We ran DFT-r2SCAN on an O atom (bonded to 4 Zn; 3.46 Å from the defect) at an O vacancy (charge +2; the missing O was bonded to 4 Zn; nearest metals Zn at 1.6 Å, Zn at 1.9 Å, Zn at 2.2 Å, Zn at 2.5 Å and Zn at 3.1 Å) in Ga-Zn-O in the amorphous phase (Ga:Zn at. ratio 1:5) (remark: not checked against measurements; a learned potential made the glass; includes a lasting rearrangement of the glass; without the cell's charged background, about 0.2 eV higher per unit of positive charge; with the core hole its sign may differ) and found that its initial-state O 1s binding-energy shift (relative to its element's mean in the defect-free film) is -0.16 eV and its initial-state O 1s binding-energy shift (relative to the same atom without the defect) is -0.70 eV.
When the S_O–Zr_Hf pair in monoclinic HfO2 [P21/c] (most stable geometry for each charge state) is calculated with DD-r2SCAN (remark: not checked against measurements), the relaxation volume (charge -1, Fermi level at the valence band top) is 7.1 Å³ and the relaxation volume (charge -1, Fermi level at the conduction band bottom) is 5.9 Å³.
We ran r2SCAN+rVV10 on the reaction Si-H + NH3 → Si-NH2 + H2 of one molecule with one Si-H bond in hydrogenated amorphous silicon, with 10% H (modelled as H12Si108) (at one 1.5 Å bond picked as typical, with the attacked Si bonded to H at 1.50, Si at 2.35, Si at 2.36 and Si at 2.36 Å, and the leaving H to 1 Si, with the molecule beside it, before it reacts) (remark: a learned potential made the glass) and found that its distance from the attacked Si to the leaving H is 1.57 Å, its distance from the attacked Si to the molecule's N is 1.90 Å, its distance from the molecule's N to the transferred H is 1.03 Å and its distance from the leaving H to the transferred H is 2.22 Å.
We ran ωB97M-V/SMD//B3LYP-D4 on the aqueous oxidation of the Si-H bond of Si-H at a corner of a ten-atom cage cut from silicon and capped with H, as on a (111) face (a cluster model of silicon) by peracetic acid with HF (one-step oxidation mechanism, with 3 additional explicit waters, etchant as a preformed complex at 1 M) (remark: this method missed its lab check; the change with temperature is unreliable) and found that its Gibbs energy barrier at 80 °C (largest rise from the reactants or any minimum reached first) is 144.9 kJ/mol and its log10 of the Eyring rate per bond in s⁻¹ (80 °C, 1 mol/L of preassociated etchant) is -8.6.
When N2H4 adsorbed on Ru(0001) precovered with 5.9 Cl per nm² (1.02 nm² cell) is calculated with r2SCAN+rVV10//rev-vdW-DF2 (remark: the same calculation in rev-vdW-DF2 missed its lab check on clean surfaces), the adsorption energy (negative if bound) is -2.03 eV and the change in adsorption energy from the clean surface (positive if weaker) is -0.12 eV.
When an ordered monolayer of the alkyne C10H18 (R-C≡CH → RCC* + ½ H2, R = octyl) on pristine Ta(110) (surface density 3.72 molecules per nm², 2 in each cell) is calculated with rev-vdW-DF2 (remark: this kind of calculation missed its lab check; such tilts were far too large), the mean tilt of the tails from the surface normal is 49 degrees.
When monoclinic (P21/c) Hf0.5Zr0.5O2 with La on 6.25% and Gd on 6.25% of cation sites and compensating vacancies on 3.12% of O sites (no applied stress, one SQS realization with cell contents Hf14Zr14La2Gd2O62) is calculated with r2SCAN+rVV10, the mean static permittivity (at fixed strain) is 19.6, the lowest principal static permittivity (at fixed strain) is 16.6, the middle principal static permittivity (at fixed strain) is 20.6 and the highest principal static permittivity (at fixed strain) is 21.5.
When an Rh atom inserted into amorphous ZrSiO4 (charge state q = -1, electron chemical potential at midgap, average over the cells' most stable sites) is calculated with PBEsol on r2SCAN geometries (remark: not checked against measurements; a learned potential made the glass), the solution energy (against bulk Rh) is 3.57 eV and the solution energy (against a free Rh atom) is -3.11 eV.
We ran r2SCAN on r2SCAN+rVV10 geometries on an F atom (bonded to 3 Mg of the surface) of reacted XeF2 (split into Xe (with no bond to the surface) and 2 × F (on Mg)) on bare MgO(100) surface (coverage 0.71 × 10¹⁴ cm⁻²) (remark: other products may be lower) and found that its Bader charge of F (ground state) is -0.91 e, its Bader charge of F (with the core hole, counting its charge) is -0.07 e and its adsorbate's gain of Bader electrons with the core hole (which overstates the charge transfer) is 0.14.
We ran harmonic transition-state theory on r2SCAN+rVV10//rev-vdW-DF2 on the reaction Ta((CH3)3CN)(N(CH3)2)(NH3)* → Ta((CH3)3CN)(N(CH3)2)(NH2)* + H* on N-terminated ε-TaN(10-11) (remark: the same calculation in rev-vdW-DF2 missed its lab check on barriers) and found that its log10 of the forward rate constant in s⁻¹ (200 °C) is 8.6, its log10 of the forward rate constant in s⁻¹ (300 °C) is 9.3, its log10 of the forward rate constant in s⁻¹ (400 °C) is 9.8 and its log10 of the backward rate constant in s⁻¹ (300 °C, per site at unit coverages) is -4.8.
When the reaction O-Co(iPr-amd)* + H2O + H2O → O-Co(OH)* + HiPr-amd + H2O (co-reactant's ligand exchange; following O-H* + Co(iPr-amd)2 → O-Co(iPr-amd)* + HiPr-amd; the grafted Co is bonded to one O and one OH of the surface; iPr-amd = N,N'-diisopropylacetamidinato) on α-cristobalite SiO2(101) with 4.9 single silanols per nm² (1.63 nm² cell) is calculated with r2SCAN+rVV10 (remark: the reference surface isn't in its lowest form; the reference surface relaxed to a lower form), the Bader charge of the reacting Co atom at the transition state is 1.33 e.
We ran r2SCAN+rVV10 on a freestanding (011)-oriented monoclinic ZrO2 (P21/c) thin film with a thickness of 8 cation layers (1 × (2 N replacing 3 O) per surface in a 38 Å² cell) (remark: not checked against measurements) and found that its change from the bulk in the spacing between cation layers 1 and 2 (counted from the surface, mean of both faces) is -10.5 %, its change from the bulk in the spacing between cation layers 2 and 3 (counted from the surface, mean of both faces) is -0.5 % and its change from the bulk in the spacing between cation layers 4 and 5 (counted from the surface, mean of both faces) is 0.6 %.
We ran DFT-HSE06 on an O vacancy near the amorphous SiO2/β-Ga2O3(010) interface (site with 3 Ga nearest neighbours, 3.7 Å into β-Ga2O3 from interface 1) (remark: one site in one model; this method missed its lab check; includes rebonding) and found that its mass-weighted displacement ΔQ between the charge states (+2/0) is 16.9 amu^½ Å.
We ran DFT-HSE06 on a near-interface V_P at the Al2O3/InP(001) interface, In-terminated (4.9 Å into the InP from interface 2, the lower cation-terminated (001) face of InP against Al2O3, at a site bonded to 4 In) (remark: one site in one model; a metastable level; this method missed its lab check) and found that its vertical level above valence band of InP (charge +3 to +2) is 0.98 eV, its relaxation energy after the vertical transition (charge +3 to +2) is 0.49 eV, its vertical level above valence band of InP (charge +2 to +3) is -0.16 eV, its relaxation energy after the vertical transition (charge +2 to +3) is 0.64 eV and its mass-weighted displacement ΔQ between the charge states (+3/+2) is 7.7 amu^½ Å.
When the reaction Ir(CH2CHCH2)2* + O* → Ir(CH2CHCH2)* + CH2CH(CH2)O* on the Ir(111) surface is calculated with harmonic transition-state theory on optB88-vdW//rev-vdW-DF2 (remark: the same calculation in rev-vdW-DF2 missed its lab check on barriers; the saddle is only one stage's, and another may be higher; a lower path, on which other bonds change too, may exist; the barrier may be far too high, as the path may not begin at the reactant's lowest pose; DFT didn't follow the whole path), the log10 of the forward rate constant in s⁻¹ (200 °C, per site at unit coverages) is -4.7, the log10 of the forward rate constant in s⁻¹ (300 °C, per site at unit coverages) is -1.5, the log10 of the forward rate constant in s⁻¹ (400 °C, per site at unit coverages) is 0.7 and the log10 of the backward rate constant in s⁻¹ (300 °C, per site at unit coverages) is 0.3.
We ran PBE0-D3(BJ)/SMD//B3LYP-D4 with 12 explicit outer waters on the aqueous acid–base equilibrium [Pd(C3H2O4)(H2O)2] ⇌ H⁺ + [Pd(C3H2O4)(OH)(H2O)]⁻ (ligand, in any protonation state: malonate) (remark: the same calculation in ωB97M-V/SMD missed its lab check; the method's mean absolute error on like measurements is 2.2 log units) and found that its pKa at 25 °C is 4.8.
When the gas-phase dissociative ionization e⁻ + Hf(NMe2)(OMe) → Hf(OMe) + NMe2⁺ (rearranged) + 2 e⁻ is calculated with CCSD(T)//ωB97X-D3(BJ) (remark: not checked against measurements), the thermochemical threshold energy at 0 K is 9.70 eV.
We ran DFT-HSE06 on the Ga_Ge–V_Ge pair in diamond-cubic Ge (measured cell parameters, net charge -2, electron spin 1/2, defect symmetry close to Cs) (remark: probably depends on the cell's size; sensitive to the k-mesh) and found that its net spin on all the Ga atoms is 0.00 electrons and its net spin on all the Ge atoms is 1.00 electrons.
When Sc on In's site in bixbyite In2O3 [Ia-3] (C2-symmetric In site, charge +2, no free-carrier scattering, 1e20 defects/cm³) is calculated with HSE06 (partly with r2SCAN force constants) + T-matrix and Boltzmann transport (remark: the same calculation in r2SCAN missed its lab check on dopants that give free carriers; the defect's scattering is probably a little low), the mean phonon-defect scattering rate (0.5 THz) is 0.037 ns⁻¹, the mean phonon-defect scattering rate (1 THz) is 0.56 ns⁻¹, the mean phonon-defect scattering rate (1.5 THz) is 2.7 ns⁻¹, the mean phonon-defect scattering rate (2 THz) is 8.5 ns⁻¹, the mean phonon-defect scattering rate (3 THz) is 73 ns⁻¹ and the mean phonon-defect scattering rate (4 THz) is 82 ns⁻¹.
When a P-3m1 hexagonal La2O3 (0001) film, free-standing, 6 cation layers (indices on the 3.9×3.9×6.1 Å cell, (2×2) cell, no passivation, 1 substitutional Y on La per 53 Å² supercell, dopants at mid-slab) is calculated with r2SCAN on r2SCAN+rVV10 geometries (remark: not checked against measurements), the solution energy (taking up bixbyite Y2O3 and giving off hexagonal La2O3) is 0.380 eV per Y and the magnitude of the change on doping in the vacuum-level step is 0.12 eV.
When aqueous [Zn(NH2OH)3(H2O)3]²⁺ (octahedral, singlet, ligand bound by 1 O on N and 2 amine N, protonated at O on N ×2 and amine N; ligand, in any protonation state: hydroxylamine) is calculated with B3LYP-D4/C-PCM with no outer waters, the O-H bond length of the most positive H is 0.971 Å, the zero-point energy is 533.7 kJ/mol and the coordination number of Zn is 6.
When the Cd_Si defect in β-Si3N4 (1E20 defects/cc, defect charge -2, free-carrier scattering off) is calculated with PBEsol (partly with r2SCAN force constants) + T-matrix and Boltzmann transport (remark: the same calculation in r2SCAN missed its lab check on dopants that give free carriers; this method makes the pure crystal's conductivity far too high), the mean phonon-defect scattering rate from the mass change alone (2 THz) is 1.9 ns⁻¹, the mean phonon-defect scattering rate from the mass change alone (3 THz) is 16 ns⁻¹, the mean phonon-defect scattering rate from the mass change alone (4 THz) is 67 ns⁻¹, the mean phonon-defect scattering rate from the mass change alone (6 THz) is 160 ns⁻¹, the mean phonon-defect scattering rate from the mass change alone (8 THz) is 80 ns⁻¹ and the mean phonon-defect scattering rate from the mass change alone (12 THz) is 60 ns⁻¹.
We ran DD-PBE0 on HSE06 geometries on the Sc_Si–V_C pair in 4H-SiC (4H polytype, charge 0, spin 1/2, on the hexagonal site of C and the quasi-cubic site of Si, about Cs symmetry, nucleus: Si with 3 C at 1.85 to 1.90 Å, 3.23 Å from the atom with the most spin, mean of 2 alike) (remark: the isotropic part lacks core polarization) and found that its isotropic ²⁹Si hyperfine coupling a is -37.6 MHz and its axial ²⁹Si hyperfine coupling b (A∥ = a + 2b) is -7.67 MHz.
When an ordered monolayer of the thiol C10H5F17S (R-SH → RS* + ½ H2, R = 1H,1H,2H,2H-perfluorodecyl) on bare CoSi2(111), ending in a Si-Co-Si trilayer (2.73 molecules per nm², 1 per cell) is calculated with rev-vdW-DF2 (remark: this kind of calculation missed its lab check), the monolayer thickness (from the uncoated surface's top atom to the molecules', not counting H) is 11.7 Å.
When polar orthorhombic (Pca21) HfO2 with Al on 6.25% of the cation sites and W on 3.12% of the cation sites (stress-free, one quasi-random Hf29Al2WO64 cell) is calculated with DFT-PBEsol, the mean static permittivity (at fixed strain) is 23.6, the static permittivity along the long axis a (at fixed strain) is 19.8, the static permittivity along b (at fixed strain) is 26.2 and the static permittivity along the polar axis c (at fixed strain) is 24.9.
We ran optB88-vdW//rev-vdW-DF2 on the reaction Hf(CpH)(NH2)Cl* → Hf(NH2)Cl* + CpH* on Hf/N-terminated HfN(100) (remark: the same calculation in rev-vdW-DF2 missed its lab check; the barrier may be too low, as DFT didn't follow the whole path) and found that its activation barrier from the adsorbed reactant is 1.52 eV.
When the product complex of the gas-phase protolysis TaH2(NH2)Cp2 + NH3 → TaH(NH2)2Cp2 + H2 (singlet state) is calculated with PW6B95-D3(BJ)//ωB97X-D3(BJ) (remark: not checked against measurements), the enthalpy at 298 K relative to the separated reactants is 11.7 kJ/mol.
We ran r2SCAN+rVV10 on the etch step ClF3(g) → ClF (near the surface, with no covalent bond to it) + F (on 1 As) + F (on 1 In) (ClF3 breaking its Cl-F bond) on bare In0.5Ga0.5As(110) (1.46 nm² cell) (remark: a lower product lies off this path; the alloy is an ordered stand-in; charges from the smooth valence density) and found that its total Bader charge of the atoms that came from the gas (with the products adsorbed) is -1.47 e.
When La/H co-substituted polar orthorhombic Hf0.5Zr0.5O2, La at 3.12% of the cation sublattice and H at 1.56% of the anion sublattice (no applied stress, one SQS realization with cell contents Zr16Hf15LaO63H) is calculated with r2SCAN+rVV10, the mean Bader charge of La is 2.12 e, the mean Bader charge of Hf is 2.73 e, the mean Bader charge of Zr is 2.69 e, the mean Bader charge of O is -1.35 e and the mean Bader charge of H is -0.62 e.
We ran DFT-HSE06 on a missing As atom near the interface of Al2O3 on In0.5Ga0.5As(001) terminated by cations (7.9 Å into the In0.5Ga0.5As from interface 1, the upper cation-terminated (001) face of In0.5Ga0.5As against Al2O3, at a site bonded to 2 Ga + 2 In, Fermi level at the VBM of In0.5Ga0.5As, against grey As) (remark: one site in one model; not checked against measurements) and found that its formation energy (charge +1) is 2.20 eV, its formation energy (charge 0) is 2.96 eV and its formation energy (charge -2) is 4.78 eV.
When monolayer H-WTe2 on a polar monolayer of α-In2Se3-type Ga2S3 (1×1 on 1×1 cells, the polar layer strained to fit, the polar layer's dipole away from H-WTe2, which lies on its sixfold side) is calculated with r2SCAN+rVV10 (remark: not checked against measurements), the calculated band gap is 0.16 eV.
We ran binary-encounter-Bethe (BEB) theory on G0W0 levels//ωB97X-D3(BJ) on gaseous ZnH(NMe2) (name: (dimethylamido)hydridozinc) (remark: not checked against measurements) and found that its electron-impact ionization rate coefficient (Maxwellian electrons, kT = 2 eV) is 4.8e-16 m³/s, its electron-impact ionization rate coefficient (Maxwellian electrons, kT = 3 eV) is 3e-15 m³/s, its electron-impact ionization rate coefficient (Maxwellian electrons, kT = 5 eV) is 1.7e-14 m³/s and its electron-impact ionization rate coefficient (Maxwellian electrons, kT = 10 eV) is 8.3e-14 m³/s.